According to HISS, monoclinic Zn2Si2P3Sb (C2, No. 5) has a compression modulus of 87 GPa.
At the GGA-PBEsol level, Ti substituting for Hf (site 2 of 2) in Hf2Pt3Ni3 (P63/mmc) (1 in 12) shows a density of states within about 0.4 eV of the Fermi energy of 0.242 states/eV per atom.
According to GGA-PBEsol, the (0001) surface of SnSb3 (R-3m) (11.0 Å film) has a specific surface energy of 0.39 J/m^2.
At the r²SCAN level, tetragonal LaIr2GeSi (I4mm, No. 107) shows a volume per atom of 18.2 Å³ per atom.
At the GGA-PBEsol level, the monoclinic KTlO(010) surface (C2/m, No. 12) (d_slab = 3.6 Å) shows a theoretical direct gap Eg,dir of 1.728 eV.
At the PBEsol+DMFT level, a neutral gold monovacancy (V_{Au}) in tetragonal Co2AuSe4 (I41/amd, No. 141) (28-atom supercell) shows a maximum long-time d-shell magnetic moment in the paramagnetic phase of 0.087 μB and a largest instantaneous d-shell magnetic moment of 1.355 μB.
At the GGA-PBEsol level, triclinic W2RuSe4 (P-1, No. 2) shows a volume per atom of 20.8 Å³ per atom.
According to r²SCAN, the cubic ScHfIrCu(110) surface (F-43m, No. 216) (d_slab = 11.4 Å) has a work function Φ of 3.89 eV.
According to r²SCAN+D3(BJ), the orthorhombic BeZnSe2(010) surface (Pmc21, No. 26) (d_slab = 6.6 Å) has a specific surface energy of 0.61 J/m^2.
According to HSE, HfCoSn (P-62c) has a density of states within about 0.4 eV of the Fermi energy of 0.271 states/eV per atom.
According to HISS, phosphorus incorporated on the carbon sublattice (P_{C}) (next to 1 H) in monoclinic ZnC4H2O4 (C2/c, No. 15) (x_P = 12.5%) (remark: doubtful) has a theoretical largest spacing between adjacent energy levels near the Fermi level of 2.596 eV.
At the MACE-MPA-0 (machine-learned potential) level, Pd substituting for Nb in CrB-type NbB (Cmcm) (1 in 14) shows a substitution energy of 2.40 eV.